Calculated properties

[PBEsol] ordered Ge₀.₂₅Sn₀.₇₅O₂ in R3m: cell volume per atom = 26.6 A^3/atom
[MACE-MPA-0 (machine-learned potential)] Al4BiAs2Sb in R3m: cell volume per atom = 27.0 A^3/atom
[PBEsol] ordered Sn₀.₅Si₀.₅O₂ in C2, 4 GPa: cell volume per atom = 15.1 A^3/atom
[r²SCAN] BaPbSn₂O₆ in Amm2: cell volume per atom = 13.9 A^3/atom
[PET-OMat-S (machine-learned potential)] ZrSiH₃ in Cmcm: cell volume per atom = 9.7 A^3/atom
[SevenNet-0+D3(BJ) (machine-learned potential)] Y₂OTe₂ in P-6m2, +2% [0001] uniaxial strain: cell volume per atom = 27.4 A^3/atom
[PBEsol] ordered Mg₀.₄Zn₀.₆O in I-4m2, +1.5% [001] uniaxial strain: cell volume per atom = 11.9 A^3/atom
[vdW-DF-cx] GaNi2Al in Fm-3m: cell volume per atom = 11.8 A^3/atom